Simulation summary

Compound, Space group, Case, experimental value, Functional, Result
(111) HfTaAl6 surface, "P4/mmm, #123", -, -, r2SCAN, vacuum work function 4.2 eV
Mg3BN3, P63/mmc, -, "density = 2.39 g/cm³ (hexagonal, Mg3BN3(I), low-pressure phase)", HSE06, theoretical Eg^dir 2.59 eV; density ρ 2.41 g/cm3; formation energy with respect to competing phases 38 meV/atom
K2Se5, "Cmcm, #63", -, -, r²SCAN+rVV10, net magnetic moment μ 0.0 μB per atom
Sc2SiBSe, "R3m, #160", -, -, PBEsol, cell volume per atom 15 A^3/atom
Er2BiThO4, P4/mmm, -, -, r2SCAN, cell volume per atom 18 A^3/atom
In3O2, "R-3m, #166", spin-orbit: if heavy, -, r2SCAN, "r2SCAN logarithmically averaged phonon energy ħω_log, with the spin-orbit coupling correction if any 8.9 meV; defect-free London length λL calculated with r2SCAN, including the spin-orbit correction if any 41 nm; ξ_clean (r²SCAN, incl. spin-orbit coupling correction, if any) 695 nm; spread of the SC gap Δ(k) over the FS (r2SCAN, incl. any SOC correction) 121 %; electron–phonon coupling constant times mean square phonon energy (r2SCAN, including any spin–orbit correction) 156 meV²"
LuScTe2Se2, C2/c, -, -, r2SCAN, density ρ 6.43 g/cm3; formation energy with respect to competing phases 95 meV/atom; atomization energy per atom 4.44 eV per atom
Li8ZrW6N12, "C2/m, #12", -, -, r2SCAN, density ρ 9.48 g/cm3; formation energy with respect to competing phases -37 meV/atom; atomization energy per atom 5.53 eV per atom
Bi2Sb, Pmma, (021) surface, -, r²SCAN+rVV10, E_surf 0.3 J m-2
pyrite-type CdS2, -, -, -, r2SCAN, net magnetic moment μ 0.0 μB per atom
Ag2HgSnS4, "I-42m, #121", -, "Ag2HgSnS4 (wurtzite-stannite, Pmn21): band gap = 1.32 eV", HSE06, theoretical band gap 0.9 eV
NaCaAt3, "R3c, #161", -, -, r2SCAN, E_f -1.4 eV per atom